Crystal  Space group  Case  Theory  Remark  Result
low-density amorphous structure of InGaZnO4 at 5.24 grams per cubic centimetre  -  O atom (neighbours Ga at 1.82 Å (which has 4 O), Zn at 2.09 Å (5 O), In at 2.15 Å (4 O); 3.84 Å from the defect) at interstitial H (charge -1; as H on metal; nearest metals In at 1.9 Å, In at 2.1 Å, Ga at 3.1 Å, Zn at 3.3 Å and Zn at 3.5 Å)  HSE06 ΔSCF on r2SCAN geometries  not checked against measurements; a learned potential made the glass; usually not the lowest form at this charge; without the cell's charged background, about 0.2 eV higher per unit of positive charge  oxygen 1s core-level binding energy minus its mean value in the film without defects -0.48 eV
zinc-blende SiGe  F-43m  vacancy of Ge, an ordered alloy, net spin 1 μB at charge -1 and 2 μB at charge -2  r2SCAN  the same atoms are lower as another defect; the spin is unsure; this method missed its lab check  ε(−1/−2) − Ev 0.61 eV; Ec − ε(−1/−2) 0.16 eV
Q³ α-cristobalite SiO2(101) surface (4.9 SiOH nm⁻²)  -  band of the Si-O stretch of OH bonded to Si (mixed with the motion of the slab's own bonds; bend of OH bonded to Si; the higher in wavenumber of 2 such; one mode per cell) at the reacting site after the step O-H* + HfCl4 → O-HfCl3* + HCl, simulation cell of 1.6 nm²  rev-vdW-DF2  such values missed their lab check in r2SCAN+rVV10; the product may have lower forms  harmonic frequency 946 cm-1
α-alumina  -  carbon-on-aluminum substitution adjacent to a missing aluminum atom, charge -2, C3 symmetry, local vibrational mode: the highest of 2, 2-fold degenerate  r2SCAN  its lab check passed, but had no case like this  harmonic vibrational frequency 1473 cm-1; harmonic vibrational wavenumber (fewer displacements, as in the comparison of functionals) 1475 cm-1; harmonic frequency with ¹³C substituted for ¹²C at the defect C atom 1430 cm-1
gas-phase reaction TeH(vinyl) → Te + C2H4  -  -  PBE0-D3(BJ)  not checked against measurements; the products need a change of spin  enthalpy of activation, ΔH‡, at T = 298 K for one step 122.0 kJ mol⁻¹; single-step entropy of activation, ΔS‡, at 298 K and 1 bar -12 J/(mol K)
monoclinic HfO2  P21/c  Os on Hf's site, net spin 0 μB at charge -2 and 1 μB at charge -3  HSE06  a lower electronic state was found; one charge is never the lowest (negative U); one vibration describes it poorly; such barriers missed their lab check, and real ones can be far lower  classical electron capture barrier at charge -2 from the configuration coordinate diagram 1.66 eV
the reaction Ru(CO)2* → Ru(CO)* + CO* on Ru(10-15)  -  -  RPBE//rev-vdW-DF2  the top lies below the separated reactants or products  reaction barrier measured from the adsorbed reactant 0.01 eV
vapor-phase elimination of atomic H from CF3OH to give CF3O  -  parent molecule: trifluoromethanol  CCSD(T)//ωB97X-D3(BJ)  not checked against measurements  bond dissociation energy D_0 5.07 eV
AlIr  Pm-3m, No. 221  free-standing (110) slab, 1.06 nm thick,, slab of 5 atomic layers, ordered N adlayer (7.9 atoms/nm²) on the top surface  PBEsol on rescaled r2SCAN geometries  this method missed its lab check on elements' work functions  WF (avg. of top and bottom faces) 5.51 eV
pristine tungsten (100) surface  -  one impact of a neutral 15 eV He atom, incident along the normal, on a line that passes 0.46 Å from W at the top and 1.80 Å from W 1.5 Å below the top, slab at 0 K, at the moment of the greatest force on the projectile  r2SCAN+rVV10 on r2SCAN geometries  not checked against measurements; one trajectory, not a mean  potential energy referenced to the undisturbed surface and a distant projectile 12.76 eV
vapor-phase elimination of atomic O from N2O to give N2  -  parent molecule: nitrous oxide  B2GP-PLYP-D3(BJ)//ωB97X-D3(BJ)  not checked against measurements  bond dissociation energy D_0 1.70 eV
atomic O adsorbed on Mo(110) precovered with 7.1 F per nm²  -  1.12 nm² cell  r2SCAN+rVV10//rev-vdW-DF2  the same calculation in rev-vdW-DF2 missed its lab check on clean surfaces  formation energy referenced to gas-phase H2O and H2 -1.58 eV; adsorption energy penalty vs. the clean surface (positive = weaker binding) 0.34 eV